Computed values

Crystal & Symmetry & System & Theory & Remark & Result & measured \\
\hline
CdCN3H6I3 & Cc & hole transport & HSE06 + spin-orbit coupling & - & maximum PF/τ at 300 K 7.3 ×10¹⁰ W/(m K² s); maximum PF/τ at 600 K 12 ×10¹⁰ W/(m K² s); maximum PF/τ at 900 K 13 ×10¹⁰ W/(m K² s) & - \\
SrCaGa4O8 & Imm2 & - & HSE06 & - & ion-clamped dielectric constant 3.12; n 1.77; optical birefringence 0.051; reflectivity below the band gap 0.077; α_e 18.7 Å³ per formula unit & - \\
KV3O8 & P21/m & electrons & HSE06 + spin-orbit coupling & - & absolute Seebeck coefficient S(T = 900 K) at doping level N = 1e+18 cm⁻³ -737 uV/K; absolute Seebeck coefficient S(T = 900 K) at doping level N = 1e+19 cm⁻³ -539 uV/K; absolute Seebeck coefficient S(T = 900 K) at doping level N = 1e+20 cm⁻³ -340 uV/K; absolute Seebeck coefficient S(T = 900 K) at doping level N = 1e+21 cm⁻³ -142 uV/K & - \\
LaIrP & I41md & - & r2SCAN & - & pressure derivative of the highest mode frequency 4.4 cm-1/GPa; mode Grüneisen parameter of the highest-frequency phonon 1.82; minimum mode Grüneisen parameter for frequencies at or above 50 cm-1 0.83; bulk modulus B 137 GPa & - \\
Li6WN4 (lithium nitridotungstate) & P4_2/nmc & at 600 K & r2SCAN & - & phonon thermal conductivity (κ_ph) 4.4 W/m-K; monoisotopic lattice thermal conductivity 4.5 W/m-K; lattice contribution to the thermal conductivity with 100 nm grains 3.4 W/m-K; phonon thermal diffusivity D_ph 1.2 mm²/s; isochoric heat capacity per unit volume 3.80 MJ/(m³ K); heat-capacity-weighted mean anharmonic linewidth relative to frequency (%) 3.9 & - \\
SrAu3In3 & Pmmn & - & r2SCAN & - & RMS atomic displacement (In, a axis, 298 K) 0.112 Å; In rms displacement from equilibrium along b, ⟨u_b²⟩^(1/2), at 298 K 0.110 Å; rms thermal displacement of In atoms parallel to c at 298 K 0.111 Å & - \\
CuInTeS & I2_12_12_1 & - & r2SCAN+rVV10 & without LO-TO splitting & ω_max(Γ) 281 cm-1 & - \\
Ta2C (tantalum hemicarbide) & Pnnm & - & PBEsol + spin-orbit coupling & - & intrinsic resistivity at 300 K 34.0 μΩ·cm & Ta2C (hexagonal L'3 type, P63/mmc): resistivity 80 μΩ cm \\
Zn4TeSe3 & R3m & - & r2SCAN+rVV10 & - & average linear thermal expansivity at T = 300 K 7.6 ppm/°C; mean CLTE, 300 K to 1000 K 8.0 ppm/°C; coefficient of thermal expansion at 300 K in the full quasiharmonic approximation 7.9 ppm/°C; Grüneisen parameter γ at 300 K 0.85; thermal pressure coefficient γ_V at 300 K 1.4 MPa/K; ΔV_ZP/V_static 0.39 % of volume & - \\
CuAu-type InGaAs2 & - & - & r2SCAN & - & rms displacement of Ga along one axis at 0 K 4.4 pm; rms displacement of Ga along one axis at 300 K 9.8 pm; rms displacement of As along one axis at 0 K 4.1 pm; rms displacement of As along one axis at 300 K 9.2 pm; rms displacement of In along one axis at 0 K 4.0 pm; rms displacement of In along one axis at 300 K 10.2 pm & - \\
ScIn2AlO6 & R3 & - & r2SCAN & - & elastic stiffness constant C11 349 GPa; elastic stiffness constant C12 160 GPa; elastic stiffness constant C13 114 GPa; elastic stiffness constant C33 265 GPa; elastic stiffness constant C44 89.3 GPa; elastic stiffness constant C14 9.9 GPa & - \\
Ba3Fe2TeO9 & P6_3mc & - & r2SCAN+U and HSE06 & signs depend on the cell's orientation & piezoelectric polarisation per unit strain, e15 -0.46 C m⁻²; piezoelectric polarisation per unit strain, e31 -0.35 C m⁻²; piezoelectric polarisation per unit strain, e33 -0.45 C m⁻² & - \\
Mg3HgS4 & Pmn21 & electrons & r2SCAN + spin-orbit coupling & - & absolute Seebeck coefficient S(T = 300 K) at doping level N = 1e+18 cm⁻³ -340 uV/K; absolute Seebeck coefficient S(T = 300 K) at doping level N = 1e+19 cm⁻³ -158 uV/K; absolute Seebeck coefficient S(T = 300 K) at doping level N = 1e+20 cm⁻³ -45 uV/K & - \\
La3YSc4O12 & Pm & - & r2SCAN & - & RMS atomic displacement (La, a axis, 298 K) 0.072 Å; La rms displacement from equilibrium along b, ⟨u_b²⟩^(1/2), at 298 K 0.072 Å; rms thermal displacement of La atoms parallel to c at 298 K 0.071 Å; RMS atomic displacement (Y, a axis, 298 K) 0.074 Å; Y rms displacement from equilibrium along b, ⟨u_b²⟩^(1/2), at 298 K 0.086 Å; rms thermal displacement of Y atoms parallel to c at 298 K 0.067 Å & - \\
SrTaO2N (strontium tantalum oxynitride) & Cc & - & r2SCAN & - & elastic stiffness constant C46 43.2 GPa & - \\
Ba2LaAuO6 & Fm-3m & electron carriers & HSE06 + spin-orbit coupling & - & absolute Seebeck coefficient S(T = 600 K) at doping level N = 1e+18 cm⁻³ -682 uV/K; absolute Seebeck coefficient S(T = 600 K) at doping level N = 1e+19 cm⁻³ -484 uV/K; absolute Seebeck coefficient S(T = 600 K) at doping level N = 1e+20 cm⁻³ -286 uV/K; absolute Seebeck coefficient S(T = 600 K) at doping level N = 1e+21 cm⁻³ -94 uV/K & - \\